Compound & Case & Functional & Result \\
\hline
α-cristobalite SiO2(101) surface with 4.9 single silanol groups/nm² & reaction O-Zr(NEtMe)3* + H2O + H2O → O-Zr(NEtMe)2(OH)* + HNEtMe + H2O (co-reactant's ligand exchange; following O-H* + Zr(NEtMe)4 → O-Zr(NEtMe)3* + HNEtMe; the grafted Zr is bonded to one O and one OH of the surface), 1.63 nm² surface cell & HSE06-D3(BJ)//r2SCAN+rVV10 & theoretical gap of the thin slab with its surface states (before the step) 4.36 eV; highest occupied level of the slab (before the step, relative to vacuum) -5.38 eV; lowest unoccupied level of the slab (before the step, relative to vacuum) -1.03 eV \\
(10-10) face of GaN with no preadsorbed species & etch step *NH2 + *NH → *N + NH3(g) (NH3 forming from NH2 and a neighbouring NH; once the site has reacted with 3 HBr), 0.99 nm² supercell & HSE06-D3(BJ)//r2SCAN+rVV10 & theoretical gap of the thin slab with its surface states (at the transition state) 2.78 eV; theoretical gap of the thin slab with its surface states (after the step, with any gaseous product gone) 2.60 eV; highest occupied level of the slab (after the step, with any gaseous product gone, relative to vacuum) -7.38 eV; lowest unoccupied level of the slab (after the step, with any gaseous product gone, relative to vacuum) -4.78 eV \\